Computed values

## wurtzite AlN in P6<sub>3</sub>mc, Au incorporated on the Al sublattice, charge +2, spin 1, about C3v symmetry, nucleus: Al with 4 N at 1.86 to 1.92 Å, 1.92 Å from the atom with the most spin, mean of 3 alike
HSE06 hybrid DFT results
remark: the sign means little, as η is near 1
quadrupole coupling eQVzz/h of ²⁷Al: 7.24 MHz
field-gradient asymmetry η: 0.93